Computed values

Crystal, Symmetry, Case, Theory, Remark, Lattice thermal conductivity (LTC) at T = 200 K [W/(m·K)], Lattice thermal conductivity (LTC) at T = 400 K [W/(m·K)], Lattice thermal conductivity (LTC) at T = 600 K [W/(m·K)]
4H-SiC, P63mc, "In-on-Si substitution (In_Si), 4H, hexagonal silicon site, -1 charge state, defect density 1e20 cm⁻³, electron-phonon scattering neglected, isotropic average", HSE06 (partly with r²SCAN force constants) + T-matrix and Boltzmann transport, "the same calculation in r2SCAN missed its lab check on dopants that give free carriers; the defect's scattering is probably a little low; from a small supercell, whose images affect the defect strongly", 261, 133, 93.3